According to r2SCAN ΔSCF on HSE06 geometries, an O atom (bonded to 3 Si at 1.74 to 1.97 Å; 2.3 Å from the defect's centre; 1.4 Å into the amorphous SiO2 from the interface at the N face (000-1) of GaN) at an O vacancy (charge 0; 2.7 Å into the amorphous SiO2 from the interface at the N face (000-1) of GaN) in a stack of GaN capped with SiO₂ on its polar surfaces (remark: atoms' shifts narrowly missed their lab check; one small model of the interface) has a core-level O 1s binding-energy shift (relative to the same atom without the defect) of 1.23 eV.
According to harmonic transition-state theory on r2SCAN+rVV10//rev-vdW-DF2, the reaction HfCpNCl* → HfNCl* + (Cp)* on Hf/N-terminated HfN(100) (remark: the same calculation in rev-vdW-DF2 missed its lab check on barriers; the saddle has no imaginary mode on a rigid slab; close to its periodic image, so may depend on the cell's size; the barrier may be too low, as DFT didn't follow the whole path; DFT didn't follow the whole path) has a log10 of the forward rate constant in s⁻¹ (200 °C) of -2.3, a log10 of the forward rate constant in s⁻¹ (300 °C) of 0.4, a log10 of the forward rate constant in s⁻¹ (400 °C) of 2.3 and a log10 of the backward rate constant in s⁻¹ (300 °C, per site at unit coverages) of 3.0.
According to G0W0@r2SCAN + r2SCAN relaxation energies, gallium-site rhenium (Re_Ga) in ordered Ga₀.₁₂₅Al₀.₈₇₅N [No. 8] (ordered phase of the alloy) (remark: spin-orbit coupling matters here, and is left out; less sure for a partly filled d or f shell; a charge may not be stable; an unsure finite-size correction; the host's gap may be too narrow; not converged with the cell's size; not checked against measurements) has a transition level above valence band (+4/+3) of 0.20 eV.
At the RPBE level, vacancy-assisted diffusion of substitutional indium on tantalum sites in bcc tantalum (path: the lowest for long-range travel) (remark: a rival form or path lies close; the same calculation in PBEsol missed its lab check) shows a migration volume (positive if pressure raises the barrier) of 0.4 Å³, a slope of the migration barrier with tensile biaxial strain in the (110) plane (minimum over orientations) of -55 meV/%, a slope of the migration barrier with tensile biaxial strain in the (110) plane (maximum over orientations) of 34 meV/%, a slope of the migration barrier with tensile strain under uniaxial stress along [100] (minimum over orientations) of -10 meV/% and a slope of the migration barrier with tensile strain under uniaxial stress along [100] (maximum over orientations) of 4 meV/%.
According to DFT-PBEsol, randomly placed Sb atoms on Al sites in NiAl [Pm-3m] (11.8 per 100 lattice sites, or 24% of the Al sites) (remark: a cell changed shape, which a film might not allow) has a density of states at the Fermi level of 0.36 states/(eV atom).
At the rev-vdW-DF2 level, the band of the symmetric C-H stretch of CH3 bonded to C (one mode per cell) at the reacting site after the step O-H* + Hf(MeCp)2Me(OMe) → O-Hf(MeCp)Me(OMe)* + MeCpH on hydroxylated (101) face of α-cristobalite SiO₂ with 4.9 OH nm⁻² present as single silanols (computational cell 1.6 nm² in area) (remark: the product may have lower forms) shows a mean length of the stretching bonds of 1.102 Å.
At the DFT-r2SCAN level, Ti on Mo's site in Mo2C [Pbcn] (rich limits set by the pure elements or spontaneous vacancies, ignoring other compounds) (remark: not checked against measurements) shows a solution energy (Mo-rich, Ti from bulk Ti) of -1.52 eV and a solution energy (C-rich, Ti from bulk Ti) of -1.78 eV.
According to harmonic transition-state theory on rev-vdW-DF2, the elementary step N₂H₄* → 2 NH₂* over Ir(111) in the presence of 1.9 coadsorbed acac ligands per nm² (1.61 nm² cell, acac: acetylacetonate) (remark: this method missed its lab check on clean surfaces' barriers) has a log10 of the forward rate constant in s⁻¹ (200 °C) of 10.9, a log10 of the forward rate constant in s⁻¹ (300 °C) of 11.1, a log10 of the forward rate constant in s⁻¹ (400 °C) of 11.3 and a log10 of the backward rate constant in s⁻¹ (300 °C, per site at unit coverages) of 2.9.
At the transition-state theory on r2SCAN+rVV10 level, the ligand transfer O* + CH3COCl → O-CO(CH3)* + Cl*, which hands Cl to a top Mg atom (originally bonded to 5 O) on bare MgO(100) (1.41 nm² cell) (remark: not checked against measurements) shows a log10 of the rate of crossing the barrier in s⁻¹ (from the gas at 1 Torr, per free site, 250 °C) of 4.2, a log10 of the rate of crossing the barrier in s⁻¹ (from the gas at 1 Torr, per free site, 350 °C) of 3.6, a log10 of the rate constant of crossing the barrier in s⁻¹ (from the adsorbed state, 150 °C) of 10.7, a log10 of the rate constant of crossing the barrier in s⁻¹ (from the adsorbed state, 250 °C) of 10.9 and a log10 of the rate constant of crossing the barrier in s⁻¹ (from the adsorbed state, 350 °C) of 11.0.
According to PBEsol molecular dynamics, one impact of a neutral 15 eV Ar atom on silicon (100) (clean p(2×2) buckled-dimer starting surface, added fluorine coverage 13.5 nm⁻²) (0° incidence, line of flight 0.72 Å from F located 1.0 Å above the top and 1.81 Å from Si located 0.2 Å under the top, surface temperature 0 K) (remark: not checked against measurements; one trajectory, not a mean) has a greatest depth of the Ar (below the host's highest atom, negative above it) of -1.18 Å and a greatest recoil energy of any of the slab's atoms of 4.66 eV.
At the DFT-r2SCAN level, Cr on Si's site at the Si core of the 90° Shockley partial in SiC [F-43m] (Burgers vector 1/6⟨112⟩, line along ⟨110⟩, glide plane (111), core structure: glide set, with the double-period reconstruction, one defect per 12.3 Å of line) shows a distance from Cr to its nearest atom (at the core, charge +1) of 1.98 Å, a Löwdin charge of Cr (at the core, charge +1) of 0.97 e, a Hirshfeld moment of Cr (at the core, charge +1) of 2.75 μB, a distance of its best site from the core's centre (charge +1) of 0.6 Å and an excess Voronoi volume of its best site in the clean core (charge +1) of 10.9 %.
At the DFT-r2SCAN level, Zn-site-doped ZnSe (F-43m) with 6.9×10²⁰ Li atoms per cm³ (3.12% of that sublattice) (regularly spaced neutral dopants, constrained to the pristine r2SCAN cell, no SO coupling) (remark: not checked against measurements) shows a dopant scattering potential for holes (rms matrix element times cell volume, between states 0.55 Å⁻¹ apart and 0.19 eV from the band edge) of 4 eV Å³.
According to DD-PBE0 on HSE06 geometries, a vacancy–vacancy defect pair (V_Ge–V_Si) in zinc blende Si₀.₅Ge₀.₅ (an ordered alloy, charge +1, spin 1/2, about Cs symmetry, nucleus: Si with 4 Ge at 2.40 Å, 11.8 Å from the atom with the most spin) (remark: rough, as it's sensitive to the k-mesh; the isotropic part lacks core polarization) has an isotropic ²⁹Si hyperfine coupling a of -11.0 MHz and an axial ²⁹Si hyperfine coupling b (A∥ = a + 2b) of -0.82 MHz.
At the rev-vdW-DF2 level, the reaction RhCl(CO)2* → Rh(CO)2* + Cl* on Rh(211) precovered with 10.3 B per nm² (1.07 nm² cell) shows a Rh-Cl distance in the transition state (breaking bond) of 3.17 Å, a magnitude of the transition state's imaginary frequency (rigid slab) of 55 cm-1, a net Bader charge on the adsorbate in the transition state of -0.71 e and a zero-point correction to the forward barrier of -0.01 eV.
At the HISS level, C_Si near the nitrided SiO₂/4H-SiC(11-20) interface (3.7 Å into the 4H-SiC from interface 1, at a site bonded to 4 C, Fermi level at the VBM of 4H-SiC, against graphite and Si) (remark: one site in one model; not checked against measurements) shows a formation energy (charge +1) of 4.03 eV, a formation energy (charge 0) of 4.50 eV, a formation energy (charge -1) of 7.94 eV and a formation energy (charge -2) of 11.83 eV.
According to r2SCAN on r2SCAN+rVV10 geometries, an N atom (in C8H24N4Ta; bonded to 2 C and Ta; N-C 1.45 to 1.46 Å, N-Ta 1.96 Å; one of 2 alike) of the adsorbed product of the step Ta(NMe2)5 → Ta(NMe2)4* + NMe2* on clean Ge(100)-p(2×2) with buckled dimers (0.78 nm⁻² coverage) (remark: the product may have lower forms) has a Bader charge of N (ground state) of -1.25 e, a Bader charge of N (with the core hole, counting its charge) of -1.19 e, an adsorbate's gain of Bader electrons with the core hole (which overstates the charge transfer) of 0.34 and a range of the initial-state N 1s shifts over the like atoms (highest less lowest) of 0.12 eV.
At the RPBE//rev-vdW-DF2 level, the bond-breaking step SiFCH₃* → CH₃* + SiF* on the Mo/Si-terminated (110) slab of tetragonal MoSi₂ shows an activation barrier from the adsorbed reactant of 0.85 eV.
At the LAK with a full core hole on r2SCAN geometries level, an O atom (neighbours Ga at 1.85 Å (which has 4 O), Ga at 1.86 Å (4 O), In at 2.18 Å (6 O)) in amorphous indium-gallium oxide (1:5 In:Ga) (pristine, quenched model 6, 1 eV broadening, energies calibrated against the measured ZnO peak) (remark: not checked against measurements; a learned potential made the glass) shows a peak cross-section of the O K-edge absorption (1st of 3 peaks) of 1.11 Mb, a peak cross-section of the O K-edge absorption (2nd of 3 peaks) of 0.97 Mb and a peak cross-section of the O K-edge absorption (3rd of 3 peaks) of 0.35 Mb.
At the DFT-r2SCAN level, W at the Σ13 (431)[-111] symmetric tilt grain boundary in fcc Cu (most stable site, one solute atom per 0.98 nm²) shows a shortest W-Cu distance from the solute of 2.54 Å, a Bader charge of the W solute of 0.63 e, a Hirshfeld magnetic moment of the W solute of 0.00 μB and a Voronoi volume of the W solute of 14.0 Å³.
At the PBEsol on HSE06 geometries level, Ti on Ga's site in zinc-blende GaP [F-43m] (charge 0, spin 1/2, about D2 symmetry, nucleus: Ti with 4 P at 2.42 to 2.43 Å, part of the defect and with the most spin) (remark: transition-metal guests' couplings missed their lab check; another electronic state than HSE06's; much of the isotropic part may be the PAW potential's error; the orbital term is left out, and may be large) shows an isotropic ⁴⁷Ti hyperfine coupling a of 15.8 MHz.
According to DD-PBE0 on r2SCAN geometries, a single interstitial Ti atom in a-Si₃N₄ (total charge +1, EF halfway between the band edges, sample mean over cells with the metal at each cell's lowest-energy site) (remark: not checked against measurements; a learned potential made the glass; the guest binds to a flaw of the glass in some cells) has a solution energy (against a free Ti atom) of -4.84 eV.
According to HSE06//r2SCAN+rVV10, the removal of one surface atom as H2O(g) on initially bare hexagonal La2O3(0001), after adsorbing 3.3 HBr per nm² (1.20 nm² cell) (remark: not checked against measurements; a rebuilt layer, which a real surface needn't reach; an upper bound) has a removal energy (at the easiest site found, with any ligands taken from the surface) of 2.46 eV.
At the r2SCAN on r2SCAN+rVV10 geometries level, a surface Mo atom (bonded to O and 10 Mo, and to C of the adsorbate; 1.1 Å below the adsorbate-free surface's top heavy atom) beside intact adsorbed tricarbonyl(1,3-cyclohexadiene)ruthenium on Mo(110), with half a layer of O in threefold hollows (2×1) (coverage 0.89 per nm²) (remark: a bond of the surface opens) shows a Bader charge of Mo (ground state) of 0.59 e and a Bader charge of Mo (with the core hole, counting its charge) of 0.12 e.
According to DFT-r2SCAN, Sn on Ga's site near the interface of amorphous Al2O3 on amorphous InGa3Zn2O8 (6.3 Å into the amorphous InGa3Zn2O8 from interface 1, at a site bonded to 4 O) (remark: one site in one model; shallow levels aren't counted) has a stable charge across the gap of amorphous InGa3Zn2O8 of 1 e.